Q: What does r²SCAN give for YZrSi2 in P21/m?
A: The calculated energy band gap is 0.00 eV.

Task: estimate the r²SCAN result for Sr2Ca9O11 in P-1.
Answer: calculated energy band gap 4.10 eV